formula & space group & theory & bulk modulus K [GPa] \\
\hline
RbTl2Fe3O6 & P2_1, #4 & r2SCAN+rVV10 & 35 \\